DFT results

With DFT (r2SCAN), we obtain for the (210) surface of Pb2AlTaO6 (Fm-3m) a surface energy of 1.02 J m-2. Calculations on the (110) face of LiGe (P2/m) with DFT (r2SCAN) yield a surface energy of 0.55 J m-2. With DFT (r2SCAN), we obtain for the (02-21) face of TiW3 (R-3m) a surface energy of 3.36 J m-2. Calculations on the (110) face of CsInBiSb3 (Pnma) with r²SCAN+rVV10 yield a surface energy of 0.51 J m-2. With r²SCAN+rVV10, we obtain for the (110) face of Fe2Se3S (P2_1) (spin-unpolarized) (remark: may be polar) a surface energy of 1.32 J m-2. Calculations on the (110) face of CsNaY3(O2)F9 (P1) with r²SCAN+rVV10 yield a surface energy of 0.57 J m-2. With DFT (r2SCAN), we obtain for the (001) face of LuMgHf2N4 (Imma) a surface energy of 1.47 J m-2. Calculations on the (103) face of InSn2Br5 (I4/mcm) with r²SCAN+rVV10 yield a surface energy of 0.20 J m-2. Calculations on the (101) face of In5GaPb4 (P4/m) with DFT (r2SCAN) yield a surface energy of 0.36 J m-2. With r²SCAN+U, we obtain for the (101) face of olivine-type LiNiPO4 a surface energy of 0.88 J m-2. Calculations on the (001) face of Ca2La3GeAs2N (Cmcm) with DFT (r2SCAN) yield a surface energy of 0.94 J m-2. With DFT (r2SCAN), we obtain for the (10-12) face of β′-Mg9Si5 a surface energy of 0.97 J m-2. Calculations on the (100) face of CaZn10In (I4_1/amd) with DFT (r2SCAN) (remark: perhaps lowered by a distortion) yield a surface energy of 0.91 J m-2. Calculations on the (010) face of Cs2LiTaO4 (Cmc2_1) with DFT (r2SCAN) yield a surface energy of 0.16 J m-2. With r²SCAN+rVV10, we obtain for the (2-1-13) face of AsPO4 (R3) (remark: perhaps lowered by a distortion) a surface energy of 0.63 J m-2. Calculations on the (11-2) face of YTiTaO6 (Cm) with DFT (r2SCAN) yield a surface energy of 1.29 J m-2. With DFT (r2SCAN), we obtain for the (010) surface of CoFe2Te3 (Imm2) a surface energy of 0.35 J m-2. Calculations on the (111) face of La2BeSiO6 (Fm-3m) with DFT (r2SCAN) yield a surface energy of 0.98 J m-2. Calculations on the (010) face of VNiPt2 (Pmmn) (spin-unpolarized) with DFT (r2SCAN) yield a surface energy of 2.11 J m-2. With r²SCAN+rVV10, we obtain for the (011) face of Ir3Ge2Te (Pnma) a surface energy of 1.38 J m-2. Calculations on the (211) face of In4AsSe3 (Pm-3m) with DFT (r2SCAN) yield a surface energy of 0.31 J m-2. With DFT (r2SCAN), we obtain for the (110) face of CsCuGeSe3 (P42_12) a surface energy of 0.22 J m-2. With r²SCAN+U, we obtain for the (001) face of PbCu2O2 (C2/c) a surface energy of 0.66 J m-2. Calculations on the (100) surface of ScFeRh2 (P4/mmm) with DFT (r2SCAN) yield a surface energy of 2.03 J m-2.